Simulation summary

- GeI2Cl2 (No. 15): r2SCAN+rVV10 net magnetic moment μ 0.0 Bohr magnetons per atom
- Zr2CuAs (No. 11): DFT (r2SCAN) net magnetic moment μ 0.0 Bohr magnetons per atom
- Fe6Ga2Al (No. 12): DFT (r2SCAN) net magnetic moment μ 1.7 Bohr magnetons per atom
- Tl7Bi (No. 139): DFT (r2SCAN) net magnetic moment μ 0.0 Bohr magnetons per atom